Simulation summary

| compound | case | functional | remark | mean Br-Ti ICOHP (added Br bonded to 2 Ti) [eV] | mean Br-Ti bond order ICOBI (added Br bonded to 2 Ti) |
|---|---|---|---|---|---|
| surface obtained by adsorbing 0.8 HBr per nm² on the bare (001) face of anatase TiO2 | A = 1.28 nm² per surface cell | r2SCAN+rVV10 | a rebuilt layer, which a real surface needn't reach; from a provisional projection; the starting surface has a lower form | -2.42 | 0.48 |